DFT results

| crystal | symmetry | case | method | remark | result |
|---|---|---|---|---|---|
| monoclinic hafnium oxide | - | complex formed by an interstitial F atom and an Al substitutional on Hf | DFT-HSE06 | Al_Hf–F_i can rearrange into a lower defect | net spin moment (charge -2) 0 μB |
| wurtzite GaN | P63mc | B on Ga's site next to O on N's site | DFT-HSE06 | - | net spin moment (charge +1) 0 μB |